Computed values

Calculations on LiNpCu2P2 (P-3m1) with r2SCAN yield a formation energy of -0.8 eV/atom. With r2SCAN+rVV10, we obtain for KNiO₂ (Cmcm, #63) a formation energy of -1.3 eV/atom. Calculations on Ga2(PO4)F3 (R3) with r2SCAN yield a formation energy of -2.5 eV/atom. Calculations on Np₂SbO₂ (I4/mmm, #139) with PBE yield a formation energy of -2.1 eV/atom. With PBE, we obtain for HfO₂ (hafnia) (I4/mmm, #139) a formation energy of -2.5 eV/atom. When HfO2 (monoclinic, P21/c) is measured, the formation enthalpy is -1144.7 kJ/mol, or -3.9547 eV/atom (298 K). Calculations on K₂FeCuSb₂ (P4̄m2, #115) with r2SCAN yield a formation energy of -0.3 eV/atom. Calculations on Cs₂Rh₃Nb₃Te₁₂ (P1, #1) with r2SCAN+rVV10 yield a formation energy of -0.6 eV/atom. With r2SCAN+rVV10, we obtain for Cs3SnF5 (Pc) a formation energy of -2.8 eV/atom. With r2SCAN+U, we obtain for V₃Tc₂F₁₅ (P1, #1) a formation energy of -2.8 eV/atom. Calculations on SnTaOF₅ (P1̄, #2) with r2SCAN+rVV10 yield a formation energy of -3.0 eV/atom. Calculations on RbCu₂O₂ (Cmcm, #63) with r2SCAN yield a formation energy of -0.9 eV/atom. Calculations on ThClF₃ (C2/m, #12) with HSE06 yield a formation energy of -3.8 eV/atom.